formula & space group & case & method & remark & result & lab value \\
\hline
6H-SiC & #186 & at 12 GPa, starting from the P63mc structure (form 2) & GW (G0W0 from PBE) & - & theoretical minimum direct band gap 4.124 eV & SiC (cubic, F-43m) at ambient pressure: smallest direct gap = 6.0 eV (300 K) \\
Al4 Fe1 Hg1 Se8 & #216 & - & DFT-LDA & doubtful: it includes the strain energy of another functional's geometry & formation energy -0.61 eV/atom & - \\
Au1 Ni2 Sn1 & #63 & +2.4% (001) biaxial strain & DFT (PBEsol) & - & density of states within about 0.2 eV of the Fermi energy 0.557 states/eV per atom; total energy per atom referenced to zero strain 10.38 meV atom⁻¹; average of the two in-plane principal stresses (tension taken as positive) 4.631 GPa & - \\
SrRuO3 & I4/mcm & - & DFT (PBE) & - & total magnetic moment per atom 0.35 μ_B/atom & SrRuO3 (orthorhombic perovskite, Pnma): saturation moment per atom = 0.28 μB \\
As2 Ge1 Zn1 & #115 & - & DFT (r2SCAN) & - & G$_{H}$ 41.58 GPa; VRH Young's modulus 104.3 GPa; ΔE (vs. I-42d phase) 27.96 meV atom⁻¹; Poisson's ratio ν$_{H}$ in the Hill approximation 0.255; longitudinal sound velocity v$_{l}$ (polycrystalline) 4.871 km s⁻¹; transverse acoustic velocity v$_{T}$ in polycrystalline form 2.794 km s⁻¹ & As2 Ge1 Zn1 (I-42d): transverse speed of sound = 2.73 km/s \\
half-Heusler NiTiSb & - & at the lattice parameters of NiMnSb & DFT-LDA & - & total magnetic moment per atom 0.00 μ_B/atom & - \\
cubic SrTiO$_{3}$ & #221 & optimization started from an orthorhombic Pmmm cell & DFT (r2SCAN) & doubtful: it includes the strain energy of another functional's geometry & ΔE (vs. P4mm phase) 0.07 meV atom⁻¹ & - \\
As4 Mg7 Mn1 & #111 & under an applied pressure of 2 GPa & DFT (PBE) & doubtful & total magnetic moment per atom 0.19 μ_B/atom & - \\
ordered Cd$_{0.5}$Zn$_{0.5}$Se$_{0.5}$Te$_{0.5}$ & #156 & +3% (10-10) biaxial strain & hybrid DFT (HSE06) & - & theoretical E$_{gap}$ 1.23 eV & - \\
Ga1 Ge1 Sb1 Te4 & - & 2D form & DFT (PBE) & doubtful: the gap is so narrow that the bands may be crossed or inverted & theoretical E$_{gap}$ 0.03 eV & - \\
Li3 Zn1 & #225 & - & PET-OMAD-S (machine-learned potential) & - & mean atomic volume 15.8 Å3/atom & - \\
ordered NbAs$_{0.25}$P$_{0.75}$ & #1 & - & DFT (PBEsol) & doubtful: it includes the strain energy of another functional's geometry & formation energy -0.98 eV/atom & - \\
ordered In$_{0.5}$Al$_{0.5}$As & #156 & - & PET-OMAD-S (machine-learned potential) & - & mean atomic volume 25.5 Å3/atom & - \\
Hf1 Pd1 Si2 & #51 & - & DFT (r2SCAN) & - & density of states within about 0.2 eV of the Fermi energy 0.439 states/eV per atom & - \\
Ni1 Si4 Ti1 Zr2 & #6 & -1.5% (100) biaxial strain & MACE-MPA-0 (machine-learned potential) & - & mean atomic volume 15.2 Å3/atom & - \\
Al3 As3 V2 & #155 & ferromagnetic order & DFT (PBEsol) & - & density of states within about 0.2 eV of the Fermi energy 0.548 states/eV per atom; spin polarization P close to the Fermi level -39.49 %; maximum spin magnetic moment on a single atom 1.061 μ_B & - \\